transition-state theory on r²SCAN+rVV10 gives tricarbonyl(trimethylenemethane)ruthenium adsorbed on a full inhibitor layer of CF3C2H4SH (bound by CF3C2H4SH → C3H4SF3* + ½ H2; 5.6 per nm²), less one molecule per cell, on bare TiN(100) surface (1.78 nm² cell) (remark: not checked against measurements; its electronic state is in doubt; with estimated vibrations) an activation energy for molecular desorption from the Arrhenius equation at 250 °C of 0.53 eV, a base-10 logarithm of the Arrhenius A factor for non-dissociative desorption in s⁻¹ at 250 °C of 17.6, a decadic logarithm of the molecular desorption rate constant in s⁻¹ at 150 °C of 11.3 and a decadic logarithm of the molecular desorption rate constant in s⁻¹ at 250 °C of 12.5. transition-state theory on rev-vdW-DF2//r²SCAN+rVV10 predicts that H2O adsorbed on a full inhibitor layer of 1-octanethiol (bound by OctSH + OH* → C8H17S* + H2O; 4.2 per nm²) on a-HfO2 with a surface OH coverage of 6.7 per nm² (1.19 nm² cell) (remark: r2SCAN+rVV10 missed its lab check on layers' densities and losses; one patch of a glass that a learned potential made) has an activation energy for molecular desorption from the Arrhenius equation at 250 °C of 0.87 eV, a decadic logarithm of the molecular desorption rate constant in s⁻¹ at 150 °C of 6.3, a decadic logarithm of the molecular desorption rate constant in s⁻¹ at 250 °C of 8.3, a decadic logarithm of the molecular desorption rate constant in s⁻¹ at 350 °C of 9.6 and a decadic logarithm of the molecular desorption rate constant in s⁻¹ at 450 °C of 10.5. transition-state theory on optB88-vdW//r²SCAN+rVV10 predicts that H2 adsorbed on a full inhibitor layer of aniline (bound by aniline + OH* → C6H6N* + H2O; 2.7 per nm²) on amorphous MoO3 with 4.1 OH per nm² (a model of molybdenum's native oxide) (1.46 nm² cell) (remark: r2SCAN+rVV10 missed its lab check on layers' densities and losses; one patch of a glass that a learned potential made) has an activation energy for molecular desorption from the Arrhenius equation at 250 °C of 0.00 eV, a decadic logarithm of the molecular desorption rate constant in s⁻¹ at 150 °C of 12.1, a decadic logarithm of the molecular desorption rate constant in s⁻¹ at 250 °C of 12.1, a decadic logarithm of the molecular desorption rate constant in s⁻¹ at 350 °C of 12.1 and a decadic logarithm of the molecular desorption rate constant in s⁻¹ at 450 °C of 12.0. transition-state theory on r²SCAN+rVV10 predicts that bis(cyclopentadienyl)cobalt adsorbed on a full inhibitor layer of bis(dimethylamino)dimethylsilane (bound by SiMe2(NMe2)2 → SiC6H17N2* + ½ H2; 1.9 per nm²), less one molecule per cell, on bare Ru(0001) surface (1.57 nm² cell) (remark: not checked against measurements; with estimated vibrations) has an activation energy for molecular desorption from the Arrhenius equation at 250 °C of 1.47 eV, a base-10 logarithm of the Arrhenius A factor for non-dissociative desorption in s⁻¹ at 250 °C of 17.8, a decadic logarithm of the molecular desorption rate constant in s⁻¹ at 150 °C of 0.2, a decadic logarithm of the molecular desorption rate constant in s⁻¹ at 250 °C of 3.6 and a decadic logarithm of the molecular desorption rate constant in s⁻¹ at 350 °C of 5.9. transition-state theory on rev-vdW-DF2//r²SCAN+rVV10 gives Mo(C6H6)2 adsorbed on a full inhibitor layer of aniline (bound by aniline → C6H6N* + ½ H2; 2.7 per nm²), less one molecule per cell, on bare W(110) surface (1.48 nm² cell) (remark: not checked against measurements; a structure isn't fully relaxed; with estimated vibrations) an activation energy for molecular desorption from the Arrhenius equation at 250 °C of 1.07 eV, a decadic logarithm of the molecular desorption rate constant in s⁻¹ at 150 °C of 4.7, a decadic logarithm of the molecular desorption rate constant in s⁻¹ at 250 °C of 7.2 and a decadic logarithm of the molecular desorption rate constant in s⁻¹ at 350 °C of 8.9. transition-state theory on r²SCAN+rVV10 predicts that H2O adsorbed on a full inhibitor layer of (dimethylamino)dimethyl(octyl)silane (bound by SiMe2(nOct)(NMe2) + H* → SiC10H23* + C2H7N; 2.8 per nm²) on a-SiO2 with a surface OH coverage of 4.1 per nm² (1.45 nm² cell) (remark: this method missed its lab check on layers' densities and losses; one patch of a glass that a learned potential made; the reference surface relaxed to a lower form; the slab has a lower form) has an activation energy for molecular desorption from the Arrhenius equation at 250 °C of 0.29 eV, a base-10 logarithm of the Arrhenius A factor for non-dissociative desorption in s⁻¹ at 250 °C of 14.9, a decadic logarithm of the molecular desorption rate constant in s⁻¹ at 150 °C of 11.4, a decadic logarithm of the molecular desorption rate constant in s⁻¹ at 250 °C of 12.1, a decadic logarithm of the molecular desorption rate constant in s⁻¹ at 350 °C of 12.5 and a decadic logarithm of the molecular desorption rate constant in s⁻¹ at 450 °C of 12.8. transition-state theory on optB88-vdW//r²SCAN+rVV10 gives HfCl4 adsorbed on a full inhibitor layer of 3-hexyne (bound by hexyne → C6H9* + ½ H2; 3.2 per nm²) on bare cubic TaN(100), distorted (1.54 nm² cell) (remark: not checked against measurements; its electronic state is in doubt; the ideal slab's distortion is peculiar to this cell; with estimated vibrations) an activation energy for molecular desorption from the Arrhenius equation at 250 °C of 0.49 eV, a decadic logarithm of the molecular desorption rate constant in s⁻¹ at 150 °C of 10.6, a decadic logarithm of the molecular desorption rate constant in s⁻¹ at 250 °C of 11.8 and a decadic logarithm of the molecular desorption rate constant in s⁻¹ at 350 °C of 12.5. transition-state theory on optB88-vdW//r²SCAN+rVV10 gives triisobutylaluminium adsorbed on amorphous Si3N4 with 4.3 NH2 and 4.3 NH per nm² (2.33 nm² cell) (remark: not checked against measurements; one patch of a glass that a learned potential made; the slab has a lower form) an activation energy for molecular desorption from the Arrhenius equation at 250 °C of 2.02 eV, a decadic logarithm of the molecular desorption rate constant in s⁻¹ at 150 °C of -4.1, a decadic logarithm of the molecular desorption rate constant in s⁻¹ at 250 °C of 0.5, a decadic logarithm of the molecular desorption rate constant in s⁻¹ at 350 °C of 3.7 and a decadic logarithm of the molecular desorption rate constant in s⁻¹ at 450 °C of 5.9. transition-state theory on r²SCAN+rVV10 predicts that (2,4-dimethylpentadienyl)(ethylcyclopentadienyl)ruthenium adsorbed on a full inhibitor layer of acetic acid (bound by AcOH → C2H3O2* + ½ H2; 6.7 per nm²), less one molecule per cell, on bare Cu(111) surface (1.48 nm² cell) (remark: not checked against measurements; with estimated vibrations) has an activation energy for molecular desorption from the Arrhenius equation at 250 °C of 0.65 eV, a base-10 logarithm of the Arrhenius A factor for non-dissociative desorption in s⁻¹ at 250 °C of 18.9, a decadic logarithm of the molecular desorption rate constant in s⁻¹ at 150 °C of 11.2 and a decadic logarithm of the molecular desorption rate constant in s⁻¹ at 250 °C of 12.7. transition-state theory on r²SCAN+rVV10 predicts that tetrakis(dimethylamido)hafnium adsorbed on a full inhibitor layer of (dimethylamino)trimethylsilane (bound by SiMe3(NMe2) + H* → SiC3H9* + C2H7N; 3.4 per nm²), less one molecule per cell, on Si(100)-(2×1), with one OH and one H on each dimer, and every OH on the same side of the row (1.18 nm² cell) (remark: not checked against measurements; with estimated vibrations) has an activation energy for molecular desorption from the Arrhenius equation at 250 °C of 0.72 eV, a base-10 logarithm of the Arrhenius A factor for non-dissociative desorption in s⁻¹ at 250 °C of 19.1, a decadic logarithm of the molecular desorption rate constant in s⁻¹ at 150 °C of 10.5 and a decadic logarithm of the molecular desorption rate constant in s⁻¹ at 250 °C of 12.2. transition-state theory on optB88-vdW//r²SCAN+rVV10 predicts that Mo(CO)6 adsorbed on a full inhibitor layer of diethyl sulfide (bound by Et2S → C2H5S* + C2H5*; 2.6 per nm²), less one molecule per cell, on bare Mo(110) surface (1.54 nm² cell) (remark: not checked against measurements; the adsorbed molecule has taken so much charge that it has all but reacted; the inhibitors move aside, over an unknown barrier; the reference layer relaxed to a lower form; with estimated vibrations) has an activation energy for molecular desorption from the Arrhenius equation at 250 °C of 3.49 eV, a decadic logarithm of the molecular desorption rate constant in s⁻¹ at 150 °C of -21.1, a decadic logarithm of the molecular desorption rate constant in s⁻¹ at 250 °C of -13.1 and a decadic logarithm of the molecular desorption rate constant in s⁻¹ at 350 °C of -7.7. transition-state theory on ωB97M-V//r²SCAN+rVV10 predicts that tricarbonyl(trimethylenemethane)ruthenium adsorbed on a full inhibitor layer of aniline (bound by aniline → aniline*; 0.9 per nm²) on amorphous Al2O3 with 7.2 F per nm² (1.11 nm² cell) (remark: not checked against measurements; one patch of a glass that a learned potential made; the slab has a lower form; with estimated vibrations) has an activation energy for molecular desorption from the Arrhenius equation at 250 °C of 0.63 eV, a decadic logarithm of the molecular desorption rate constant in s⁻¹ at 150 °C of 10.0, a decadic logarithm of the molecular desorption rate constant in s⁻¹ at 250 °C of 11.5 and a decadic logarithm of the molecular desorption rate constant in s⁻¹ at 350 °C of 12.4.